DFT results

| Compound | System | Method | Result |
|---|---|---|---|
| the gas-phase ligand exchange MoF5 + TiCl4 → MoClF4 + TiCl3F | - | ωB97X-D3(BJ) | Mo-F distance (reacting bond in the first reactant) 1.81 Å; Mo-F Mayer bond order (reacting bond in the first reactant) 0.96; Hirshfeld charge on the Mo in the first reactant 1.08 e; Ti-Cl distance (reacting bond in the second reactant) 2.16 Å; Ti-Cl Mayer bond order (reacting bond in the second reactant) 1.20; Hirshfeld charge on the Ti in the second reactant 0.42 e |
| transition state of the gas-phase ligand metathesis of MoOF4 with BCl3 yielding MoOClF3 and BCl2F | reaction step 1 of 2 on the singlet potential energy surface | ωB97X-D3(BJ) | Mo-F distance (bond that the reaction breaks) 1.96 Å; Mo-F Mayer bond order (bond that the reaction breaks) 0.54; B-Cl distance (bond that the reaction breaks) 1.85 Å; B-Cl Mayer bond order (bond that the reaction breaks) 0.96; Mo-Cl distance (bond that the reaction forms) 2.77 Å; Mo-Cl Mayer bond order (bond that the reaction forms) 0.41 |
| Mo(CH3)F5 + Al(CH3)3 → Mo(CH3)2F4 + Al(CH3)2F (gas-phase ligand exchange) | - | ωB97X-D3(BJ) | Mo-F distance (reacting bond in the first reactant) 1.84 Å; Mo-F Mayer bond order (reacting bond in the first reactant) 0.97; Hirshfeld charge on the Mo in the first reactant 1.07 e; Al-C distance (reacting bond in the second reactant) 1.96 Å; Al-C Mayer bond order (reacting bond in the second reactant) 1.05; Hirshfeld charge on the Al in the second reactant 0.59 e |